First-principles data

CdAl4Sb4S [I-4], temperature: 300 | derived from AMSET without the carriers' screening of phonons (r²SCAN's bands fitted to HSE06's, with spin-orbit coupling), and from the phonons' Boltzmann equation (r²SCAN+rVV10) | peak p-type ZT at 600 K with the lattice thermal conductivity scaled from 300 K: 0.386